Simulation summary

compound  symmetry  functional  result
BaW2O4  I4_1/amd  DFT (PBEsol)  formation energy from the elements -1.56 eV atom⁻¹
TaRu2CrN4  R3m  BEEF-vdW  magnetic moment 0.38 μ_B/atom
YOs2Ge2  I4/mmm  DFT (PBEsol)  mass per unit volume 11.69 g/cm3; ⟨dNN⟩ 2.592 Å; lattice parameter along the a axis 4.191 Å; lattice parameter c 9.940 Å; average distance from the Y site to its 16 nearest neighbors 3.232 Å
TaNbPt  P4/nmm  SevenNet-l3i5 (machine-learned potential)  mean atomic volume 17.5 Å³/atom